Relaxed structures from a DFT study of O on C's site at the Si core of the 90° Shockley partial in SiC (F-43m)

They can include metastable forms and reference structures, such as a clean host or a free molecule. Learned potentials proposed many of the starting structures, and made any amorphous part.

The defect in the dipole's cell (C287OSi288, charge -2), relaxed in r2SCAN:
576
Lattice="15.0888 -15.1411 0.0158 16.9147 15.1411 -0.0209 0 0 12.3218" pbc="T T T"
C 15.71 -12.925 0.02
Si 17.458 -12.277 0.03
C 12.054 -10.421 0.012
C 17.393 -10.391 0.017
Si 13.834 -9.779 0.012
Si 19.143 -9.727 0.013
C 8.445 -7.888 0.015
C 19.133 -7.858 0.007
Si 15.605 -7.251 0.006
C 20.925 -5.374 0.006
Si 22.697 -4.781 0.022
Si 6.628 -4.685 0.01
C 22.752 -2.897 0.023
C 27.849 -2.918 0.009
C 6.59 -2.766 0.013
Si 2.894 -2.186 0.019
C 2.629 -0.3 0.05
Si 0.82 0.325 0.012
C 16.271 2.212 -0.004
C 27.266 2.154 0.008
C 5.847 2.337 0.038
C 11.029 2.312 0.004
Si 18.074 2.844 -0.007
Si 29.042 2.827 -0.002
Si 12.796 2.875 0.001
C 12.855 4.749 0.006
C 18.155 4.739 0
C 23.548 4.683 0.029
Si 25.35 5.328 0.006
Si 14.624 5.367 0.002
Si 19.951 5.359 0.004
C 9.342 7.244 -0.002
C 14.636 7.25 0.006
C 19.975 7.263 0.003
Si 11.107 7.85 0.02
Si 16.404 7.885 0
Si 21.766 7.896 0.006
C 11.085 9.714 0.048
C 16.371 9.776 -0.003
C 21.752 9.808 -0.004
Si 12.831 10.353 0.007
Si 18.139 10.413 -0.005
C 18.045 12.304 -0.01
Si 14.475 12.906 -0.014
Si 10.761 0.468 0.113
Si 23.536 2.757 0.065
Si 24.521 -2.323 0.172
Si 6.146 0.495 0.227
C 25.057 -0.499 0.608
Si 8.519 0.553 1.237
C 26.593 -0.496 1.319
C 9.416 -2.714 1.402
C 11.132 -7.897 1.544
C 16.489 -7.882 1.547
C 21.775 -7.872 1.54
Si 12.931 -7.257 1.545
Si 18.257 -7.239 1.548
C 12.969 -5.36 1.539
C 18.289 -5.363 1.543
C 7.56 -5.296 1.546
Si 9.376 -4.666 1.489
Si 14.773 -4.73 1.539
Si 20.062 -4.745 1.545
C 20.147 -2.864 1.537
C 14.879 -2.841 1.538
Si 11.334 -2.153 1.501
Si 16.691 -2.202 1.535
C 22.17 -0.378 1.489
C 16.929 -0.317 1.518
Si 13.453 0.328 1.539
Si 18.752 0.315 1.494
Si 30.176 0.311 1.516
C 13.631 2.216 1.537
C 18.957 2.204 1.526
C 8.441 2.396 1.518
Si 15.416 2.845 1.536
Si 20.788 2.807 1.532
Si 10.193 2.955 1.541
C 15.492 4.736 1.541
C 20.847 4.714 1.542
C 26.244 4.662 1.54
C 10.222 4.805 1.542
Si 6.694 5.414 1.517
Si 11.991 5.38 1.546
Si 17.275 5.367 1.54
C 17.295 7.262 1.541
C 22.671 7.257 1.549
Si 13.752 7.871 1.548
Si 19.077 7.894 1.541
C 13.719 9.75 1.55
C 19.051 9.793 1.537
Si 15.469 10.394 1.538
Si 20.833 10.437 1.537
C 15.377 12.281 1.527
Si 17.117 12.932 1.528
C 16.893 14.823 1.527
C 13.052 -12.939 1.551
Si 14.812 -12.294 1.559
C 14.737 -10.407 1.553
C 20.02 -10.336 1.553
Si 11.13 -9.809 1.552
Si 16.503 -9.765 1.556
Si 23.547 -7.288 1.551
Si 7.549 -7.233 1.556
C 23.542 -5.441 1.559
Si 25.292 -4.837 1.626
C 3.843 -2.805 1.558
Si 21.919 -2.267 1.553
Si 26.966 -2.331 1.556
Si 5.631 -2.122 1.577
C 11.674 -0.287 1.552
Si 3.463 0.35 1.595
C 3.251 2.239 1.557
Si 26.264 2.726 1.554
Si 4.961 2.946 1.558
Si 22.654 5.332 1.567
C 11.993 7.245 1.557
C 25.264 -2.994 1.716
C 5.278 -0.246 1.68
C 24.38 2.108 1.657
Si 23.915 0.234 1.869
C 9.051 -0.259 2.917
Si 8.593 -2.094 2.993
C 29.282 -0.338 3.017
Si 21.332 0.273 3.017
Si 27.402 0.263 2.967
Si 7.565 2.984 3.049
C 15.709 -12.925 3.101
Si 17.456 -12.278 3.111
C 12.05 -10.429 3.09
C 17.391 -10.396 3.099
Si 13.833 -9.783 3.091
Si 19.142 -9.74 3.099
C 8.444 -7.886 3.093
C 13.824 -7.892 3.084
C 19.127 -7.874 3.091
Si 15.606 -7.253 3.086
Si 20.892 -7.264 3.085
Si 10.239 -7.234 3.077
C 15.645 -5.367 3.08
C 20.902 -5.409 3.086
C 10.261 -5.304 3.054
Si 22.667 -4.84 3.093
Si 12.085 -4.706 3.072
Si 17.428 -4.727 3.081
Si 6.659 -4.635 3.093
C 22.675 -3.015 3.089
C 27.852 -2.904 3.104
C 12.163 -2.808 3.072
C 17.534 -2.845 3.075
C 6.65 -2.663 3.094
Si 2.874 -2.193 3.096
Si 14.023 -2.194 3.076
Si 19.319 -2.217 3.075
C 2.608 -0.303 3.114
C 14.273 -0.312 3.085
C 19.542 -0.331 3.052
Si 0.816 0.324 3.087
Si 16.089 0.321 3.071
Si 10.829 0.355 3.075
C 11.008 2.244 3.067
C 16.279 2.212 3.072
C 21.656 2.161 3.095
C 27.241 2.16 3.067
C 5.81 2.372 3.096
Si 18.081 2.841 3.069
Si 29.03 2.816 3.064
Si 12.786 2.851 3.077
C 12.847 4.736 3.084
C 18.16 4.738 3.077
C 23.546 4.683 3.128
C 7.57 4.83 3.062
Si 25.35 5.326 3.085
Si 9.342 5.407 3.078
Si 14.621 5.361 3.082
Si 19.957 5.359 3.082
C 14.633 7.245 3.085
C 9.339 7.26 3.085
C 19.98 7.268 3.08
Si 11.11 7.849 3.103
Si 16.401 7.881 3.081
Si 21.774 7.906 3.084
C 11.093 9.701 3.13
C 16.366 9.771 3.078
C 21.769 9.832 3.076
Si 12.83 10.357 3.095
Si 18.131 10.407 3.076
C 18.032 12.297 3.069
Si 14.469 12.915 3.059
Si 23.526 2.76 3.186
Si 24.355 -2.345 3.269
Si 5.985 0.518 3.257
C 23.846 -0.513 3.731
Si 8.082 0.518 4.27
C 22.303 -0.498 4.403
C 13.036 -12.943 4.628
Si 14.804 -12.3 4.638
C 14.733 -10.412 4.634
C 20.023 -10.351 4.648
Si 11.149 -9.785 4.628
Si 16.499 -9.768 4.636
C 11.142 -7.881 4.615
C 16.486 -7.885 4.629
C 21.774 -7.868 4.631
Si 12.935 -7.251 4.618
Si 23.546 -7.277 4.641
Si 7.547 -7.233 4.635
Si 18.253 -7.243 4.63
C 12.973 -5.358 4.608
C 18.285 -5.369 4.625
C 23.544 -5.424 4.646
C 7.554 -5.302 4.628
Si 20.056 -4.758 4.624
Si 9.37 -4.667 4.605
Si 14.775 -4.728 4.617
C 20.133 -2.887 4.619
C 3.811 -2.829 4.629
C 14.885 -2.843 4.61
C 9.404 -2.738 4.586
Si 21.901 -2.323 4.611
Si 26.962 -2.274 4.635
Si 11.3 -2.156 4.629
Si 16.694 -2.2 4.612
Si 5.579 -2.142 4.637
C 26.737 -0.383 4.552
C 16.93 -0.316 4.609
Si 13.434 0.336 4.627
Si 18.732 0.319 4.597
Si 30.152 0.307 4.579
C 3.247 2.234 4.641
C 13.637 2.221 4.616
C 18.946 2.209 4.614
C 8.428 2.328 4.568
Si 15.424 2.844 4.614
Si 20.77 2.822 4.62
Si 26.335 2.805 4.639
Si 4.969 2.922 4.646
Si 10.191 2.904 4.603
C 15.496 4.736 4.62
C 20.84 4.724 4.626
C 26.278 4.707 4.621
C 10.213 4.771 4.612
Si 22.645 5.341 4.648
Si 6.692 5.417 4.61
Si 11.986 5.369 4.627
Si 17.277 5.364 4.618
C 11.989 7.236 4.639
C 17.293 7.258 4.62
C 22.667 7.26 4.63
Si 13.751 7.865 4.627
Si 19.074 7.886 4.621
C 13.72 9.741 4.629
C 19.043 9.782 4.615
Si 15.467 10.394 4.618
Si 20.822 10.423 4.616
C 15.374 12.285 4.606
Si 17.115 12.931 4.608
C 16.885 14.823 4.599
Si 25.301 -4.825 4.685
C 25.279 -2.974 4.742
C 5.149 -0.28 4.719
C 11.576 -0.271 4.661
Si 3.409 0.339 4.67
C 24.554 2.141 4.743
Si 24.987 0.26 4.956
C 7.807 -0.294 5.956
Si 21.504 0.264 6.049
C 10.278 -5.343 6.129
Si 12.096 -4.72 6.147
C 12.201 -2.831 6.136
Si 14.036 -2.2 6.148
Si 19.329 -2.213 6.15
Si 8.329 -2.149 6.072
C 14.296 -0.315 6.147
C 19.628 -0.333 6.099
C 29.365 -0.341 6.137
Si 16.091 0.324 6.143
Si 27.567 0.262 6.087
C 21.685 2.162 6.137
Si 7.584 2.938 6.12
C 7.576 4.794 6.14
Si 14.475 12.906 6.149
C 15.706 -12.927 6.182
Si 17.453 -12.28 6.189
C 12.055 -10.424 6.17
C 17.391 -10.394 6.18
Si 13.834 -9.78 6.173
Si 19.142 -9.733 6.177
C 8.444 -7.887 6.174
C 13.823 -7.888 6.163
C 19.133 -7.862 6.171
Si 10.244 -7.251 6.153
Si 15.605 -7.25 6.167
Si 20.902 -7.247 6.171
C 15.644 -5.364 6.16
C 20.925 -5.375 6.171
Si 22.697 -4.782 6.185
Si 6.607 -4.699 6.17
Si 17.427 -4.725 6.162
C 22.752 -2.897 6.185
C 27.849 -2.918 6.171
C 6.529 -2.807 6.167
C 17.535 -2.84 6.156
Si 2.88 -2.195 6.182
C 2.61 -0.307 6.216
Si 0.81 0.322 6.18
Si 6.044 0.362 6.205
C 16.278 2.214 6.155
C 27.266 2.154 6.169
C 5.869 2.261 6.168
C 11.077 2.348 6.15
Si 18.078 2.844 6.154
Si 23.536 2.757 6.226
Si 29.042 2.826 6.159
Si 12.83 2.897 6.157
C 18.155 4.737 6.161
C 23.548 4.683 6.19
C 12.869 4.765 6.165
Si 25.35 5.329 6.166
Si 9.344 5.388 6.153
Si 14.634 5.375 6.162
Si 19.95 5.356 6.165
C 9.34 7.243 6.161
C 14.64 7.256 6.167
C 19.97 7.256 6.164
Si 11.106 7.85 6.181
Si 16.405 7.887 6.161
Si 21.76 7.888 6.168
C 11.084 9.714 6.21
C 16.368 9.775 6.159
C 21.736 9.791 6.157
Si 12.831 10.353 6.168
Si 18.134 10.409 6.156
C 18.036 12.299 6.152
Si 24.521 -2.323 6.334
Si 10.931 0.494 6.261
C 25.057 -0.5 6.77
Si 8.844 0.494 7.258
C 26.592 -0.497 7.481
Si 9.38 -4.685 7.647
C 9.424 -2.766 7.569
C 8.452 2.302 7.633
C 13.053 -12.939 7.715
Si 14.814 -12.296 7.722
C 14.737 -10.408 7.715
C 20.028 -10.362 7.706
Si 11.131 -9.814 7.708
Si 16.502 -9.767 7.717
C 11.135 -7.906 7.694
C 16.488 -7.883 7.709
C 21.775 -7.884 7.708
Si 12.931 -7.259 7.702
Si 23.545 -7.294 7.715
Si 7.547 -7.238 7.716
Si 18.256 -7.24 7.709
C 12.972 -5.363 7.692
C 18.288 -5.362 7.704
C 23.541 -5.445 7.722
C 7.557 -5.306 7.702
Si 14.773 -4.728 7.697
Si 20.06 -4.744 7.708
C 20.146 -2.863 7.699
C 3.834 -2.813 7.723
C 14.882 -2.839 7.695
Si 21.918 -2.267 7.714
Si 26.966 -2.332 7.718
Si 11.348 -2.162 7.659
Si 16.693 -2.2 7.694
Si 5.622 -2.149 7.737
C 22.168 -0.378 7.65
C 11.77 -0.303 7.717
C 16.93 -0.315 7.682
Si 3.483 0.345 7.743
Si 13.509 0.325 7.705
Si 18.752 0.316 7.656
Si 30.181 0.31 7.685
C 3.258 2.231 7.71
C 13.648 2.219 7.699
C 18.957 2.205 7.689
Si 26.264 2.725 7.715
Si 15.427 2.848 7.699
Si 20.788 2.807 7.694
Si 4.978 2.91 7.698
Si 10.204 2.94 7.685
C 15.497 4.738 7.703
C 20.847 4.713 7.704
C 26.243 4.66 7.699
C 10.22 4.791 7.701
Si 22.653 5.329 7.729
Si 6.697 5.398 7.683
Si 11.992 5.376 7.705
Si 17.277 5.368 7.702
C 11.991 7.242 7.718
C 17.295 7.262 7.702
C 22.669 7.252 7.71
Si 13.752 7.87 7.709
Si 19.076 7.892 7.702
C 13.719 9.749 7.711
C 19.048 9.79 7.699
Si 15.469 10.394 7.7
Si 20.829 10.43 7.698
C 15.379 12.281 7.691
Si 17.12 12.931 7.694
C 16.902 14.822 7.702
Si 25.291 -4.839 7.788
C 5.324 -0.26 7.797
C 24.379 2.107 7.819
C 25.264 -2.996 7.878
Si 23.914 0.234 8.03
C 9.144 -0.312 8.923
Si 8.637 -2.143 9.142
Si 27.402 0.262 9.128
C 12.05 -10.429 9.25
C 13.822 -7.892 9.244
C 19.128 -7.88 9.248
Si 10.246 -7.257 9.228
Si 15.604 -7.252 9.246
Si 20.891 -7.266 9.245
C 10.278 -5.353 9.195
C 15.643 -5.366 9.24
C 20.901 -5.411 9.247
Si 12.091 -4.719 9.227
Si 17.426 -4.726 9.242
C 22.674 -3.016 9.25
C 12.182 -2.819 9.227
C 17.532 -2.844 9.237
Si 14.031 -2.196 9.237
Si 19.318 -2.216 9.236
C 19.54 -0.33 9.216
C 29.282 -0.339 9.18
Si 10.881 0.333 9.214
Si 16.095 0.321 9.244
Si 21.331 0.273 9.179
C 11.01 2.229 9.22
C 16.28 2.212 9.239
C 27.241 2.159 9.228
Si 12.788 2.847 9.235
Si 18.081 2.842 9.234
Si 29.031 2.816 9.226
Si 7.577 2.918 9.193
C 12.846 4.732 9.244
C 18.16 4.738 9.239
C 7.584 4.78 9.22
Si 25.349 5.322 9.246
Si 9.344 5.389 9.239
Si 14.621 5.36 9.243
Si 19.957 5.36 9.244
C 9.338 7.246 9.247
C 14.633 7.245 9.247
C 19.981 7.269 9.242
Si 16.402 7.883 9.243
Si 21.775 7.905 9.246
C 16.369 9.774 9.24
C 21.773 9.832 9.237
Si 18.136 10.411 9.238
C 18.044 12.304 9.234
Si 14.47 12.915 9.222
C 15.72 -12.926 9.263
Si 17.468 -12.283 9.271
C 17.395 -10.4 9.258
Si 13.832 -9.783 9.252
Si 19.146 -9.749 9.253
C 8.445 -7.894 9.253
Si 22.666 -4.841 9.254
Si 6.666 -4.641 9.251
C 27.852 -2.906 9.266
C 6.668 -2.673 9.25
Si 2.893 -2.19 9.265
C 2.672 -0.297 9.294
C 14.287 -0.313 9.267
Si 0.847 0.326 9.257
C 21.654 2.16 9.257
C 5.814 2.356 9.255
Si 23.525 2.758 9.348
C 23.545 4.681 9.29
Si 11.108 7.842 9.265
C 11.092 9.696 9.292
Si 12.829 10.354 9.257
Si 24.354 -2.347 9.43
Si 6.015 0.507 9.378
C 23.845 -0.514 9.892
Si 8.132 0.423 10.217
C 22.302 -0.498 10.564
Si 9.403 -4.736 10.74
C 9.482 -2.862 10.694
C 26.735 -0.384 10.712
Si 30.157 0.308 10.738
C 8.42 2.22 10.744
C 13.039 -12.942 10.789
Si 14.809 -12.299 10.798
C 14.734 -10.411 10.794
C 20.028 -10.346 10.802
Si 11.149 -9.788 10.791
Si 16.501 -9.769 10.795
C 11.142 -7.888 10.779
C 16.485 -7.885 10.788
C 21.777 -7.875 10.784
Si 12.934 -7.253 10.781
Si 23.547 -7.281 10.8
Si 7.548 -7.239 10.795
Si 18.253 -7.244 10.787
C 12.973 -5.36 10.772
C 18.283 -5.37 10.784
C 23.544 -5.426 10.806
C 7.564 -5.311 10.787
Si 20.055 -4.758 10.784
Si 25.301 -4.827 10.846
Si 14.774 -4.729 10.78
C 20.132 -2.886 10.78
C 3.848 -2.803 10.794
C 14.886 -2.845 10.776
Si 21.9 -2.323 10.772
Si 26.961 -2.274 10.795
Si 11.318 -2.187 10.781
Si 16.693 -2.201 10.777
Si 5.637 -2.113 10.813
C 11.529 -0.287 10.841
C 16.931 -0.317 10.78
Si 13.41 0.329 10.802
Si 18.732 0.318 10.763
C 3.262 2.238 10.807
C 13.62 2.215 10.782
C 18.945 2.209 10.777
Si 15.414 2.842 10.778
Si 20.769 2.822 10.782
Si 26.334 2.804 10.8
Si 4.976 2.932 10.808
Si 10.179 2.869 10.766
C 10.205 4.745 10.772
C 15.492 4.734 10.782
C 20.84 4.724 10.788
C 26.278 4.706 10.783
Si 22.645 5.34 10.81
Si 6.699 5.407 10.762
Si 11.979 5.356 10.787
Si 17.276 5.365 10.78
C 11.986 7.227 10.8
C 17.295 7.261 10.782
C 22.667 7.259 10.791
Si 13.749 7.86 10.788
Si 19.078 7.893 10.782
C 13.72 9.739 10.79
C 19.054 9.793 10.777
Si 15.468 10.394 10.779
Si 20.838 10.44 10.776
C 15.377 12.286 10.767
Si 17.12 12.933 10.77
C 16.896 14.825 10.758
C 25.279 -2.975 10.902
Si 3.493 0.352 10.863
C 24.553 2.14 10.904
C 5.305 -0.233 10.958
Si 24.986 0.259 11.116
O 8.14 -0.766 11.369
Si 8.429 -2.247 12.11
Si 21.505 0.263 12.21
Si 27.567 0.262 12.245
C 13.822 -7.887 12.326
Si 10.246 -7.256 12.322
Si 20.903 -7.245 12.325
C 10.282 -5.352 12.301
C 15.644 -5.365 12.322
Si 12.098 -4.723 12.314
Si 17.427 -4.727 12.323
C 12.201 -2.834 12.308
C 17.535 -2.842 12.318
Si 14.033 -2.204 12.314
Si 19.329 -2.214 12.311
C 14.271 -0.318 12.319
C 19.631 -0.334 12.261
C 29.364 -0.341 12.292
Si 16.078 0.322 12.309
C 21.686 2.161 12.298
Si 7.584 2.945 12.291
C 7.583 4.8 12.29
Si 9.348 5.389 12.312
